Within r2SCAN+U, Li6V2O7 (No. 2) is found to have a largest spin moment within a sphere of 0.75 μB.